First-principles data

According to r2SCAN, Pd6Ag2Au (space group Fmmm, #69) has a volume of 16 Å³ per atom.
At the r2SCAN level, CaSn(SO4)2 (space group P-3m1, #164) shows an energy above hull of 130 meV/atom, a cohesive energy of 4.65 eV/atom, a density of 3.28 g/cm³ and a formation energy with spin-orbit coupling of -1.820 eV/atom.
At the r2SCAN level, ScTaC2 (space group R-3m, #166) shows an electrons per atom (filled shells, Sc 3d) of 1.8, an electrons per atom (filled shells, Ta 5d) of 3.5, an electrons per atom (filled shells, C 2p) of 3.4 and a band centre from the Fermi level (filled shells, C 2p) of -2.93 eV.
According to r2SCAN, TaGa2Al (space group I-4m2) (remark: metallic, and in good metals electrons carry most of the heat) has an electronic thermal conductivity by Wiedemann Franz at 300 K of 27 W/(m K), a bulk over shear modulus of 1.39, a longitudinal sound speed of 5.55 km/s, a transverse sound speed of 3.36 km/s, a mean sound speed of 3.71 km/s, a Debye temperature of 443 K and a minimum lattice thermal conductivity of 1.1 W/(m K).
According to r2SCAN, VMo7 (space group R-3m, #166) has a width of hyperbolic range of 0.00 eV and a mean interband ε2 from 800 to 2500 nm of 28.
At the r²SCAN+rVV10 level, C7H8N2O (space group P21) shows an electrons per atom (filled shells, N 2p) of 4.0 and a band centre from the valence band top (filled shells, N 2p) of -5.61 eV.
According to r²SCAN+rVV10, Cu2CrSe4 (space group I-42m, #121) has a calculated least direct gap of 0.48 eV.
According to r²SCAN shifted to the HSE06 gap, EuGeSbO6 (space group P312, #149) has an onset of direct absorption at 1 per μm of 3.38 eV, a calculated onset above band gap of 0.06 eV, an onset of direct absorption at 10 per μm of 3.43 eV, a direct absorption at 589 nm of 0.00 per μm and an efficiency of an ideal solar cell 0.5 μm thick by direct absorption of 1.8 %.
At the r2SCAN level, Y2Co3Ge (space group R-3m, #166) shows a site moments (Y) of -0.23 μB, a site moments (Co) of 1.70 μB and a site moments (Ge) of -0.03 μB.
At the r2SCAN level, CaNi2Ga2 (space group P4/nmm, #129) shows a unscreened plasma energy of free electrons of 4.76 eV, a least unscreened plasma energy over polarisations of 3.74 eV, a lowest plasmon of 13.52 eV, a plasmonic quality −ε1/ε2 at 633 nm of 0.70, a sunlight absorbed by an opaque piece of 31 % and a daylight through a 10 nm film of 32 %.
At the r2SCAN level, Ni2N (space group P4/mmm, #123) shows a formation energy of 0.1 eV per atom.
At the r2SCAN level, La2Ir4ZnSn3 (space group P-4m2, #115) shows an electrons per atom (filled shells, Zn 3d) of 10, a band centre from the Fermi level (filled shells, Zn 3d) of -7.21 eV, an electrons per atom (filled shells, Sn 5s) of 1.3, a band centre from the Fermi level (filled shells, Sn 5s) of -8.22 eV, an electrons per atom (filled shells, Sn 5p) of 2.7 and a band centre from the Fermi level (filled shells, Sn 5p) of -3.55 eV.
At the r²SCAN+U shifted to the HSE06 gap level, BaMnTcO6 (space group P312, #149) shows a refractive index at 589 nm (across c) of 2.72 and a refractive index at 589 nm (along c) of 2.36.
According to r2SCAN, MnNiSb2 (space group P-3m1, #164) has a net magnetic moment of 0.0 μB per atom.
At the r2SCAN level, Ca2RuGe2 (space group C2/m, #12) shows a states at the Fermi level per eV per atom of its element (Ca 3d) of 0.34, a states at the Fermi level per eV per atom of its element (Ru 4d) of 0.96, a states at the Fermi level per eV per atom of its element (Ge 4s) of 0.025 and a states at the Fermi level per eV per atom of its element (Ge 4p) of 0.39.
At the r²SCAN+SOC level, Rb2Pd(NO2)2Cl2 (space group Cmce, #64) shows a valence spin splitting of 0.00 meV, a valence spin splitting coefficient α of 0.00 eV Å, a conduction spin splitting of 0.00 meV and a conduction spin splitting coefficient α of 0.00 eV Å.
According to r2SCAN, Y3Ir3Zn (space group Cmcm, #63) has an elastic constant (C44) of 50.5 GPa, an elastic constant (C55) of 27.2 GPa and an elastic constant (C66) of 47.0 GPa.
According to r2SCAN, HfZr2IrAg2Al3 (space group Amm2, #38) has an electrons per atom (filled shells, Hf 5d) of 3.0, a band centre from the Fermi level (filled shells, Hf 5d) of -2.12 eV, an electrons per atom (filled shells, Zr 4d) of 3.0, a band centre from the Fermi level (filled shells, Zr 4d) of -1.87 eV, an electrons per atom (filled shells, Ir 5d) of 8.0 and a band centre from the Fermi level (filled shells, Ir 5d) of -3.31 eV.
According to r2SCAN, Sr3H5Br (space group Cmcm, #63) has a mean Bader basin volume (Sr) of 19.0 Å³, a mean Bader basin volume (H) of 12.3 Å³ and a mean Bader basin volume (Br) of 37.3 Å³.
According to r²SCAN+rVV10, Tl3Y2BiS6 (space group C2/m, #12) has an electrons per atom (filled shells, Bi 6p) of 2.1, an electrons per atom (filled shells, S 3p) of 4.7 and a band centre from the valence band top (filled shells, S 3p) of -2.54 eV.
At the r²SCAN+rVV10 level, Cs2PbI3Cl (space group Immm, #71) shows an energy above hull of 40 meV/atom, a cohesive energy of 2.96 eV/atom, a density of 4.38 g/cm³ and a formation energy with spin-orbit coupling of -1.441 eV/atom.
At the r²SCAN+rVV10 level, Rb6IBr5 (space group C2/m, #12) shows an energy above hull of 7 meV/atom, a cohesive energy of 3.09 eV/atom, a density of 3.46 g/cm³ and a formation energy with spin-orbit coupling of -1.927 eV/atom.
At the r2SCAN level, YbZn2 (space group Imma, #74) shows a width of hyperbolic range of 0.00 eV and a mean interband ε2 from 800 to 2500 nm of 50.
At the r2SCAN level, Y4PtAg (space group F-43m, #216) shows a formation energy of -0.6 eV per atom.
At the r2SCAN level, Ca2IrGe2 (space group P4/mbm, #127) shows a nearest neighbours (Ge–Ge) of 2.55 Å, a nearest neighbours (Ir–Ge) of 2.59 Å and a nearest neighbours (Ca–Ge) of 2.89 Å.
At the r²SCAN+rVV10 level, CsK3S2 (space group P-4m2, #115) shows a hole mass (in the ab plane) of 3.7 m_e and a hole mass (along c) of 1.8 m_e.
At the r2SCAN level, Ca2LaZn4Si4 (space group Immm, #71) shows an interband ε2 (0.5 eV) of 20, an interband ε2 (0.75 eV) of 16, an interband ε2 (1 eV) of 13, an interband ε2 (1.25 eV) of 17, an interband ε2 (1.5 eV) of 14 and an interband ε2 (2 eV) of 14.
According to r²SCAN+rVV10, La6AlSe5 (space group C2/m, #12) has an elastic constant (C44) of 56.1 GPa, an elastic constant (C55) of 56.0 GPa, an elastic constant (C66) of 38.3 GPa, an elastic constant (C15) of -25.0 GPa, an elastic constant (C25) of 24.4 GPa and an elastic constant (C35) of 0.3 GPa.
At the r²SCAN+rVV10 level, GaPTeS3 (space group P1) shows a gap slope with pressure of -152 meV/GPa, a calculated gap slope with log volume of 3.59 eV, a calculated least direct gap slope with log volume of 1.50 eV and a hydrostatic bulk modulus of 23.6 GPa.
According to r²SCAN+U, Tl2CdCoF6 (space group P2/m, #10) has a mean electron effective mass of 0.59 electron masses.
According to r2SCAN, the 121Sb Mössbauer spectrum of Sr2GaSbO6 (space group Fm-3m) has an isomer shift against InSb (Sb) of 8.92 mm/s and a quadrupole coupling (Sb) of 0.00 mm/s.
According to r2SCAN, Cu2MnS3 (space group Fdd2) has an elastic constant (C44) of 26.5 GPa, an elastic constant (C55) of 26.9 GPa and an elastic constant (C66) of 11.1 GPa.